When monoclinic K2ZnBr4 in P21/m is calculated with r2SCAN+rVV10, the volumetric mass density is 3.44 g/cm^3, the decomposition energy ΔEd (compound minus competing phases) is -17 meV atom⁻¹ and the cohesive energy (E_coh) is 2.95 eV atom⁻¹.

We ran r²SCAN on MoSe2: monolayer MoSe2 with 3 O and 1 H added, and 1 Se removed, structure adb2e0 and found that its energy relative to the initial configuration is -0.17 eV.

We ran r2SCAN+rVV10 on TlCaBr3 in Cmcm and found that its volumetric mass density is 5.07 g/cm^3, its decomposition energy ΔEd (compound minus competing phases) is -22 meV atom⁻¹ and its cohesive energy (E_coh) is 3.59 eV atom⁻¹.

When beryllium-doped GaAs with a dopant concentration of 10^19.28 cm⁻³, grown at 550 °C with anion share 0.7 and a hydrogen partial pressure of 10^0 bar is calculated with r2SCAN (remark: in holes, at the solubility limit), the log₁₀(doping limit/cm⁻³) is 20.22.

We ran GGA-PBE on BiO2 in P-3m1 and found that its volumetric mass density is 6.59 g/cm^3, its decomposition energy ΔEd (compound minus competing phases) is 267 meV atom⁻¹, its cohesive energy (E_coh) is 3.66 eV atom⁻¹ and its DOS(EF) is 0.80 per eV per atom.

When Al2O3: α-Al2O3 with 1 Al and 1 H added, in charge state +2, structure 92a87c is calculated with PBEsol, the energy relative to the initial configuration is -3.10 eV.

When monoclinic Mg2Au3TaO6 in C2/m is calculated with r²SCAN, the formation energy is -1.93 eV atom⁻¹.

We ran r²SCAN on tetragonal BaNi2Ge2 in I4/mmm and found that its cell volume per atom is 20.3 Å³/atom.

We ran r²SCAN on rhombohedral Cs2KPd2 in R-3 and found that its maximum on-site magnetic moment is 0.08 μB, its magnetisation μ0M is 0.00 T and its ferromagnetic stabilization energy relative to the lowest competing magnetic order is -7.3 meV per magnetic atom.

We ran PBEsol on In2O3: In2O3 with 2 F and 1 H added, in charge state −1, structure 2985dd and found that its energy relative to the initial configuration is 1.18 eV.

When tetragonal Na2PbF6 in P42/mnm is calculated with r2SCAN+rVV10, averaged at 300 K, the average effective mass of holes is 7.50 m0.

When phosphorus-doped GaSe with a dopant concentration of 10^20.7 cm⁻³, annealed at 500 °C after growth at 500 °C, an anion share of 1 and a hydrogen partial pressure of 10^0 bar is calculated with HSE06 defect energies in mass-action equilibrium, the log₁₀ of the free-hole density nh in cm⁻³ is 18.72 and the compensating charge density (log10 of the value in cm⁻³) is 12.71.